Computed values

Crystal & System & Functional & Remark & Isotropic hyperfine parameter a for zirconium-91 [MHz] \\
\hline
monoclinic zirconium oxide & Cl atom occupying an O lattice site neighboring a Ta atom occupying a Zr lattice site (ClO–TaZr), charge +1, spin 1/2, on the O site with 3 Zr at a mean 2.09 Å, about C1 symmetry, nucleus: Zr with 7 O at 2.04 to 2.25 Å, 3.34 Å from the atom with the most spin & PBEsol on HSE06 geometries & hardly checked against measurements for such a metal; the isotropic part is numerically unsure by about 3 MHz; the isotropic part lacks core polarization & -12.2 \\